Calculated properties

Formula, System, Theory, Remark, Result
amorphous SiO2 with 4.1×10¹⁴ OH/cm², "reaction O-H* + Ru(dmpd)2 → O-Ru(dmpd)* + Hdmpd (Ru(dmpd)2 = bis(2,4-dimethylpentadienyl)ruthenium) at a full inhibitor layer of acetic acid (bound by AcOH + OH* → C2H3O2* + H2O; 3.4 per nm²), in-plane cell area 1.45 nm², pressure of the gas 10 Pa", transition-state theory on r2SCAN+rVV10, "not checked against measurements; from a constrained structure, not a true saddle; one patch of a glass that a learned potential made; the slab has a lower form; with estimated vibrations", "log10 of the net rate per site in s⁻¹, ignoring competing reactions (150 °C) -11.5; log10 of the net rate per site in s⁻¹, ignoring competing reactions (250 °C) -9.6; log10 of the net rate per site in s⁻¹, ignoring competing reactions (350 °C) -8.3"
hydroxylated m-ZrO2(-111) with 4.5 bridging OH/nm², "reaction O-H* + Ru(tmm)(CO)3 → O-Ru(CO)3(tmm·H)* (Ru(tmm)(CO)3 = tricarbonyl(trimethylenemethane)ruthenium) at a full inhibitor layer of 3-hexyne (bound by hexyne + H* → C6H11*; 3.0 per nm²), in-plane cell area 1.33 nm², pressure of the gas 10 Pa", transition-state theory on ωB97M-V//r2SCAN+rVV10, "not checked against measurements; a higher saddle may lie on the way; the product can fall back, so it assumes a further step that takes 1 s; with estimated vibrations", "log10 of the net rate per site in s⁻¹, ignoring competing reactions (150 °C) -42.9; log10 of the net rate per site in s⁻¹, ignoring competing reactions (250 °C) -37.3; log10 of the net rate per site in s⁻¹, ignoring competing reactions (350 °C) -33.5"
bare W(110), "reaction WOCl4 → WOCl3* + Cl* at a full inhibitor layer of butanethiol (bound by BuSH → C4H9* + S* + ½ H2; 2.7 per nm²), 1.48 nm² cell, gas at 10 Pa", transition-state theory on optB88-vdW//r2SCAN+rVV10, "not checked against measurements; an unconfirmed saddle; each molecule is taken to wait as the bound ion; the adsorbed precursor is ionized, so this holds only at about one per cell; the inhibitors move aside, over an unknown barrier; the product can fall back, so it assumes a further step that takes 1 s; the top may be a constrained point on the way into the layer; with estimated vibrations", "log10 of the net rate per site in s⁻¹, ignoring competing reactions (250 °C) 4.0; log10 of the net rate per site in s⁻¹, ignoring competing reactions (400 °C) 1.9; log10 of the net rate per site in s⁻¹, ignoring competing reactions (550 °C) -1.0"
amorphous HfO2 with 6.7 OH per nm², "reaction C5H7O2* + H2 → Hacac + H* at a full inhibitor layer of acetylacetone (enol) (bound by Hacac + OH* → C5H7O2* + H2O; 3.3 per nm²), 1.19 nm² cell, gas at 10 Pa", transition-state theory on HSE06-D3(BJ)//r2SCAN+rVV10, r2SCAN+rVV10 missed its lab check on layers' densities and losses; a lower path may exist; no saddle was found; one patch of a glass that a learned potential made; the loss may only thin the layer, "log10 of the net rate per site in s⁻¹, ignoring competing reactions (150 °C) -19.1; log10 of the net rate per site in s⁻¹, ignoring competing reactions (250 °C) -13.8; log10 of the net rate per site in s⁻¹, ignoring competing reactions (350 °C) -10.2; log10 of the net rate per site in s⁻¹, ignoring competing reactions (450 °C) -7.6"
amorphous Al2O3 with 7.2 OH per nm², "reaction O-H* + MoO2Br2 → O-MoO2Br* + HBr at a full inhibitor layer of acetylacetone (enol) (bound by Hacac + OH* → C5H7O2* + H2O; 3.6 per nm²), less one molecule per cell,, 1.11 nm² cell, gas at 10 Pa", transition-state theory on optB88-vdW//r2SCAN+rVV10, not checked against measurements; an unconfirmed saddle; one patch of a glass that a learned potential made; the slab has a lower form; with estimated vibrations, "log10 of the net rate per site in s⁻¹, ignoring competing reactions (250 °C) 4.0; log10 of the net rate per site in s⁻¹, ignoring competing reactions (400 °C) 3.3; log10 of the net rate per site in s⁻¹, ignoring competing reactions (550 °C) 2.6"
"TiN(111) ending in a complete oxygen layer at the would-be nitrogen sites, with every third O atom bonded to H", "reaction O-H* + Si(nPr)(OMe)3 → O-Si(nPr)(OMe)2* + MeOH (Si(nPr)(OMe)3 = trimethoxy(propyl)silane), in-plane cell area 0.93 nm², pressure of the gas 10 Pa", transition-state theory on r2SCAN+rVV10, this method missed its lab check on sticking probabilities; includes a surface proton's move, "log10 of the net rate per site in s⁻¹, ignoring competing reactions (150 °C) -1.9; log10 of the net rate per site in s⁻¹, ignoring competing reactions (250 °C) -2.6; log10 of the net rate per site in s⁻¹, ignoring competing reactions (350 °C) -3.1; log10 of the net rate per site in s⁻¹, ignoring competing reactions (450 °C) -3.5"
Cu2O(100) with 5.6 bridging OH/nm² (model of native copper oxide), "reaction [C4H9O3P]H* + HfCl4 → [C4H9O3P]HfCl3* + HCl at a full inhibitor layer of butylphosphonic acid (bound by BuPO3H2 + OH* → PC4H10O3* + H2O; 5.6 per nm²), less one molecule per cell,, in-plane cell area 1.43 nm², pressure of the gas 10 Pa", transition-state theory on optB88-vdW//r2SCAN+rVV10, "not checked against measurements; a chelated product may be lower; from a constrained structure, not a true saddle; the reference layer relaxed to a lower form; with estimated vibrations", "log10 of the net rate per site in s⁻¹, ignoring competing reactions (150 °C) -11.4; log10 of the net rate per site in s⁻¹, ignoring competing reactions (250 °C) -9.2; log10 of the net rate per site in s⁻¹, ignoring competing reactions (350 °C) -7.7"
clean Cu(111) surface, "reaction [C2H5S]* + Hf(NMe2)4 → NMe2* + [C2H5S]Hf(NMe2)3 (Hf(NMe2)4 = tetrakis(dimethylamido)hafnium) at a full inhibitor layer of ethanethiol (bound by EtSH → C2H5S* + ½ H2; 6.1 per nm²), in-plane cell area 1.48 nm², pressure of the gas 10 Pa", transition-state theory on r2SCAN+rVV10, "not checked against measurements; a higher saddle may lie on the way; a surface atom is drawn up, over an unknown barrier; an inhibitor lifts off the surface, over an unknown barrier; from a constrained structure, not a true saddle; includes a rearrangement of the surface; the top may be a constrained point on the way into the layer; with estimated vibrations", "log10 of the net rate per site in s⁻¹, ignoring competing reactions (150 °C) -36.7; log10 of the net rate per site in s⁻¹, ignoring competing reactions (250 °C) -30.7; log10 of the net rate per site in s⁻¹, ignoring competing reactions (350 °C) -26.6"
clean Ru(0001) surface, "reaction Ru(dmbd)(CO)3 → Ru(dmbd)(CO)2* + CO* (Ru(dmbd)(CO)3 = tricarbonyl(2,3-dimethylbutadiene)ruthenium) at a full inhibitor layer of acetylacetone (enol) (bound by Hacac → C5H7O2* + ½ H2; 2.5 per nm²), less one molecule per cell,, in-plane cell area 1.57 nm², pressure of the gas 10 Pa", transition-state theory on r2SCAN+rVV10, "not checked against measurements; a higher saddle may lie on the way; an upper limit; the rate leaves out the wait in a deeper state, so may be far too fast; with estimated vibrations", "log10 of the net rate per site in s⁻¹, ignoring competing reactions (150 °C) 4.2; log10 of the net rate per site in s⁻¹, ignoring competing reactions (250 °C) 4.1; log10 of the net rate per site in s⁻¹, ignoring competing reactions (350 °C) 4.1"
a-Si3N4 surface bearing 4.3 NH2 groups and 4.3 NH groups per nm², "reaction [C5HF6O2]* + MoCl5 → Cl* + [C5HF6O2]MoCl4 at a full inhibitor layer of hexafluoroacetylacetone (enol) (bound by Hhfac + NH2* → C5HO2F6* + NH3; 1.7 per nm²), less one molecule per cell,, in-plane cell area 1.16 nm², pressure of the gas 10 Pa", transition-state theory on r2SCAN+rVV10, not checked against measurements; a higher saddle may lie on the way; its edge-sharing tetrahedra may be unusually reactive; one patch of a glass that a learned potential made; other bonds change too; the slab has a lower form; with estimated vibrations, "log10 of the net rate per site in s⁻¹, ignoring competing reactions (250 °C) -8.2; log10 of the net rate per site in s⁻¹, ignoring competing reactions (400 °C) -6.6; log10 of the net rate per site in s⁻¹, ignoring competing reactions (550 °C) -5.5"
amorphous TiO2 with 4.1×10¹⁴ OH/cm², "reaction O-H* + Ru(tmm)(CO)3 → O-Ru(CO)3(tmm·H)* (Ru(tmm)(CO)3 = tricarbonyl(trimethylenemethane)ruthenium) at a full inhibitor layer of acetylacetone (enol) (bound by Hacac + OH* → C5H7O2* + H2O; 2.0 per nm²), in-plane cell area 1.46 nm², pressure of the gas 10 Pa", transition-state theory on HSE06-D3(BJ)//r2SCAN+rVV10, "not checked against measurements; from a constrained structure, not a true saddle; one patch of a glass that a learned potential made; the product can fall back, so it assumes a further step that takes 1 s; with estimated vibrations", "log10 of the net rate per site in s⁻¹, ignoring competing reactions (150 °C) -11.7; log10 of the net rate per site in s⁻¹, ignoring competing reactions (250 °C) -12.2; log10 of the net rate per site in s⁻¹, ignoring competing reactions (350 °C) -12.4"
"Si(100)-(2×1), with one H on each dimer atom", "reaction AcOH → OAc* + H* (by O-H scission, opening one of the surface's Si-Si bonds; AcOH = acetic acid), 1.18 nm² cell, gas at 10 Pa", transition-state theory on ωB97M-V//r2SCAN+rVV10, r2SCAN+rVV10 missed its lab check on sticking probabilities; with estimated vibrations, "log10 of the net rate per site in s⁻¹, ignoring competing reactions (150 °C) -14.7; log10 of the net rate per site in s⁻¹, ignoring competing reactions (250 °C) -11.9; log10 of the net rate per site in s⁻¹, ignoring competing reactions (350 °C) -9.9; log10 of the net rate per site in s⁻¹, ignoring competing reactions (450 °C) -8.5"